(0 0 1)-oriented CdAl5 surface in P2/m, #10, 14.4 Å thick
functional: LDA
density of electronic states g(E) within roughly 0.2 eV on either side of the Fermi level: 0.412 states/eV per atom

Fe2CoNi in I-4m2, #119
functional: PBE
density of electronic states g(E) within roughly 0.2 eV on either side of the Fermi level: 0.785 states/eV per atom
Fermi velocity averaged over the Fermi surface: 3.018 10⁵ m/s
spin polarization near the Fermi level: -61.26 %
maximum local spin moment: 2.747 μB

Lu2Pd2In in P4/mbm, #127
functional: SCAN
remark: doubtful
density of electronic states g(E) within roughly 0.2 eV on either side of the Fermi level: 0.496 states/eV per atom

VMoNi4 in C2/m, #12
functional: PBEsol
density of electronic states g(E) within roughly 0.2 eV on either side of the Fermi level: 0.786 states/eV per atom

VPtSi, (110)-oriented film, ~8 Å thick, indexed on the ordered crystal's axes
functional: WC
density of electronic states g(E) within roughly 0.2 eV on either side of the Fermi level: 0.852 states/eV per atom
spin polarization near the Fermi level: 24.98 %
maximum local spin moment: 1.478 μB

(1 0 0)-oriented TiGeSi surface in Fdd2, #43, 3.7 Å thick
functional: PBE
density of electronic states g(E) within roughly 0.2 eV on either side of the Fermi level: 0.610 states/eV per atom

(1 0 1)-oriented HfTaO4 surface in P4/mmm, #123, 5.8 Å thick
functional: PBEsol
density of electronic states g(E) within roughly 0.2 eV on either side of the Fermi level: 0.699 states/eV per atom

NbWMo, (010)-oriented film, ~9 Å thick, indexed on the ordered crystal's axes
functional: PBEsol+SOC
density of electronic states g(E) within roughly 0.2 eV on either side of the Fermi level: 0.856 states/eV per atom

(0 0 1)-oriented WNi4 surface in I4/m, #87, 7.1 Å thick
functional: PBEsol
density of electronic states g(E) within roughly 0.2 eV on either side of the Fermi level: 0.948 states/eV per atom

(0 0 1)-oriented LiAlSi surface in P4/nmm, #129, 13.2 Å thick
functional: rev-vdW-DF2
density of electronic states g(E) within roughly 0.2 eV on either side of the Fermi level: 0.150 states/eV per atom

TaMo4 in Fmmm, #69
functional: PBE
density of electronic states g(E) within roughly 0.2 eV on either side of the Fermi level: 0.545 states/eV per atom

(0 1 0)-oriented Ta2VC3 surface in Immm, #71, 6.5 Å thick
functional: PBEsol
remark: doubtful
density of electronic states g(E) within roughly 0.2 eV on either side of the Fermi level: 0.474 states/eV per atom

PtSTe in P3m1, #156, two-dimensional crystal, layer count 2
functional: LDA
remark: doubtful
density of electronic states g(E) within roughly 0.2 eV on either side of the Fermi level: 0.193 states/eV per atom

2H-TaS2 in P63/mmc, sheet, 2 layers
functional: LDA
density of electronic states g(E) within roughly 0.2 eV on either side of the Fermi level: 0.746 states/eV per atom

(1 0 0)-oriented HfZrSi4 surface in Pmma, #51, 3.7 Å thick
functional: vdW-DF-C09
density of electronic states g(E) within roughly 0.2 eV on either side of the Fermi level: 0.589 states/eV per atom

(11-20)-oriented PdNiBi2 surface in P-3m1, #164, 6.3 Å thick
functional: PBE
density of electronic states g(E) within roughly 0.2 eV on either side of the Fermi level: 0.842 states/eV per atom

W2MoSi6 in Fmmm, #69
functional: PBE
remark: doubtful
density of electronic states g(E) within roughly 0.2 eV on either side of the Fermi level: 0.083 states/eV per atom

(11-20)-oriented CaGeSi surface in R3m, #160, 11.8 Å thick
functional: optB86b-vdW
density of electronic states g(E) within roughly 0.2 eV on either side of the Fermi level: 0.218 states/eV per atom

(1 1 0)-oriented HfTiSi2 surface in Pmc2_1, #26, 9.0 Å thick
functional: PBEsol
density of electronic states g(E) within roughly 0.2 eV on either side of the Fermi level: 0.750 states/eV per atom

(10-10)-oriented ZrTa2C3 surface in P-3m1, #164, 11.0 Å thick
functional: optB88-vdW
density of electronic states g(E) within roughly 0.2 eV on either side of the Fermi level: 0.286 states/eV per atom

(0001)-oriented Cu3Sn surface in P6_3/mmc, #194, 6.5 Å thick
functional: LDA (VWN)
density of electronic states g(E) within roughly 0.2 eV on either side of the Fermi level: 0.411 states/eV per atom

WTiMo2Te8 in Pm, #6, two-dimensional crystal, layer count 2
functional: PBE+D3(BJ)
density of electronic states g(E) within roughly 0.2 eV on either side of the Fermi level: 0.402 states/eV per atom

(1 1 0)-oriented HfTiGe2Si2 surface in F222, #22, 6.5 Å thick
functional: PBEsol
density of electronic states g(E) within roughly 0.2 eV on either side of the Fermi level: 0.479 states/eV per atom

(1 0 0)-oriented VNbO4 surface in I-4m2, #119, 5.8 Å thick
functional: PBEsol
remark: doubtful
density of electronic states g(E) within roughly 0.2 eV on either side of the Fermi level: 0.261 states/eV per atom
spin polarization near the Fermi level: 60.97 %

hcp iridium in P6_3/mmc, #194
functional: WC
density of electronic states g(E) within roughly 0.2 eV on either side of the Fermi level: 1.214 states/eV per atom
Fermi velocity averaged over the Fermi surface: 5.161 10⁵ m/s

(11-20)-oriented HfTiH4 surface in R-3m, #166, 6.6 Å thick
functional: PBE
density of electronic states g(E) within roughly 0.2 eV on either side of the Fermi level: 0.544 states/eV per atom

(1 1 0)-oriented HfTiSi4 surface in F222, #22, 6.4 Å thick
functional: PBE
density of electronic states g(E) within roughly 0.2 eV on either side of the Fermi level: 0.470 states/eV per atom

Pt2GeSi in Pmn21, (100) surface, 5.4 Å film
functional: PBEsol
density of electronic states g(E) within roughly 0.2 eV on either side of the Fermi level: 0.448 states/eV per atom

TiCd in P4/nmm, #129
functional: WC
density of electronic states g(E) within roughly 0.2 eV on either side of the Fermi level: 0.610 states/eV per atom
Fermi velocity averaged over the Fermi surface: 3.577 10⁵ m/s

lead, (0001)-oriented film, slab thickness of about 12 Å
functional: PBE
remark: doubtful
density of electronic states g(E) within roughly 0.2 eV on either side of the Fermi level: 0.607 states/eV per atom

WTiC2, (11-20)-oriented film, slab thickness ca. 8 Å, Miller indices {110} in the underlying cubic lattice, Nb substitution at the outermost Ti positions
functional: PBE
density of electronic states g(E) within roughly 0.2 eV on either side of the Fermi level: 0.551 states/eV per atom

(10-10)-oriented AuCu3Sn4 surface in P-3m1, #164, 3.6 Å thick
functional: PBEsol
density of electronic states g(E) within roughly 0.2 eV on either side of the Fermi level: 0.441 states/eV per atom